First-principles data

* BiAlGaSb (Cc, #9), +4.5% shear, axes [001] and [010]: r²SCAN (remark: doubtful: the gap is so narrow that the bands may be crossed or inverted) computed band gap 0.1 eV
* Sr3GeO5 (P-43m), on the lattice of Ba3GeO5: HSE12 computed band gap 3.9 eV
* Sc2SbBi (P63/mmc), +1.5% biaxial strain in the (0001) plane, other dimensions held: HSE computed band gap 0.0 eV
* Al<sub>5</sub>NAs<sub>4</sub> (Imm2, #44): r²SCAN computed band gap 0.3 eV
* HgMg<sub>5</sub>O<sub>6</sub> (C2/m, #12): HSE computed band gap 3.1 eV
* PbCdSSe (P3m1, #156), cell parameters taken from CdHgSSe: HISS computed band gap 1.2 eV
* lithium hydride (LiH) (R3m, #160), under biaxial strain of -1.5% in the (0001) plane: rev-vdW-DF2 computed band gap 3.4 eV
* NiC<sub>2</sub>N<sub>2</sub>SeS (Cm, #8), -1.5% strain applied along the [010] axis: rVV10 computed band gap 0.3 eV
* Al<sub>2</sub>Ga<sub>3</sub>AsSb<sub>4</sub> (Imm2, #44), +1.5% axial strain along [010] at fixed cross-section: evGW0@r2SCAN computed band gap 1.0 eV
* Cd2SSe (P-4m2): HSE computed band gap 1.7 eV
* silicon (Si) (C2/m, #12), +1% strain applied along the [100] axis: HSE computed band gap 0.9 eV; vs experimental value: unstrained Si (diamond-type): band gap 1.1 eV (indirect)
* niobium pentoxide (Nb<sub>2</sub>O<sub>5</sub>) (C2/m, #12), +3% strain applied along the [001] axis: HSE12s computed band gap 4.3 eV; vs experimental value: unstrained Nb2O5 (amorphous): band gap 3.4 eV